Simulation summary

LDA predicts that a (100)-oriented surface of tetragonal U2Co2Al (P4/mbm) (14.0-Å-thick slab) has a calculated Eg of 0.00 eV.
HSE gives a (110)-oriented surface of tetragonal Ti3WRu2 (P4/mmm) (4.3-Å-thick slab) a calculated Eg of 0.00 eV.
HSE gives a (11-20)-oriented surface of rhombohedral RbRuF6 (R-3m) (3.9-Å-thick slab) a calculated Eg of 3.85 eV.
HSE predicts that orthorhombic Ti2NiPd (Cmmm) has a calculated Eg of 0.00 eV.
HSE gives a (110)-oriented surface of cubic MnCoPtGa (F-43m) (6.3-Å-thick slab) a calculated Eg of 0.00 eV.
r²SCAN predicts that a (110)-oriented surface of cubic VMo (Pm-3m) (6.4-Å-thick slab) has a calculated Eg of 0.00 eV.
HSE predicts that a (001)-oriented surface of orthorhombic Sr2Pb (Pnma) (15.1-Å-thick slab) (remark: doubtful: the gap is so narrow that the bands may be crossed or inverted) has a calculated Eg of 0.12 eV.
HSEsol predicts that cubic SrIrSi (P2_13) has a calculated Eg of 0.00 eV.